DFT results

MACE-MPA-0 (machine-learned potential) predicts that monoclinic HfZrTi2O8 [Pm] (remark: doubtful: the cell and its end members may not have kept one structure) has an energy of mixing from HfTiO4 and ZrTiO4 in the P21/m structure of 0.562 meV/atom.